DFT results

r2SCAN+rVV10 run on Rb3FeSe2I2 in I-4m2 finished: enthalpy of formation = -1.25 eV atom⁻¹
r²SCAN run on TlV2Se2F in P4/mmm finished: enthalpy of formation = -1.33 eV atom⁻¹
GGA-PBE run on SrTcO4 in I41/a finished: enthalpy of formation = -2.08 eV atom⁻¹
HSE run on TiCl2 in P-3m1 finished: enthalpy of formation = -1.83 eV atom⁻¹; vs lab value: TiCl2 (CdI2 type, P-3m1): formation enthalpy = -123.2 kcal/mol (298 K)